Crystal; Space group; System; Theory; Remark; Result
PtPd8; #139; (001)-oriented surface, 3.9 Å film; BEEF-vdW; doubtful: it includes the strain energy of another functional's geometry; E_surf 1.5 J m⁻²
Ag3InSn2; Cmcm; (010) surface, 4.3 Å film; hybrid DFT (HSE06); -; density of states within about 0.2 eV of the Fermi energy 0.362 states/eV per atom
HfTa2Al2; #127; -; rMS-RPBEl; doubtful: it includes the strain energy of another functional's geometry; E_f -0.2 eV atom⁻¹
HfZrVS6; R3; sheet, 2 layers; r²SCAN+D3(BJ); -; energy of cleavage 0.4 J m⁻²